Calculated properties

freestanding (101)-oriented ZrO$_{2}$ thin film 8 cation layers thick, cut from the ferroelectric orthorhombic Pca2_1 phase, polar axis [001], 3 × (O → NH) per side per 37 Å², surfaces named by the polarization before relaxation
functional: PBEsol on r2SCAN+rVV10 geometries
remark: not checked against measurements; the film left that phase as it relaxed, and what it became depends on the search; sensitive to the arrangement of H
vacuum level difference between the polar faces (positive minus negative): 0.00 eV

freestanding (101)-oriented HfO$_{2}$ thin film 6 cation layers thick, cut from the ferroelectric orthorhombic Pca2_1 phase, polar direction c, 36 Å² surface cell with 1 H⁺ attached to the negative face and 1 OH⁻ to the positive face
functional: r2SCAN+rVV10
remark: not checked against measurements; sensitive to the arrangement of H
vacuum level difference between the polar faces (positive minus negative): 0.12 eV
ionization energy shift with respect to the bare film (referenced to the bulk band edge, average of both faces): -0.41 eV

freestanding (111)-oriented Hf$_{0.5}$Zr$_{0.5}$O$_{2}$ thin film 5 cation layers thick, cut from the ferroelectric orthorhombic Pca2_1 phase, polarization along the c axis, alternating Hf/Zr layers, NH$_{2}$⁻ added to the positive side and H⁺ to the negative side, 1 of each per 45 Å² surface cell
functional: r2SCAN on r2SCAN+rVV10 geometries
remark: not checked against measurements; sensitive to the arrangement of H
vacuum level difference between the polar faces (positive minus negative): 0.21 eV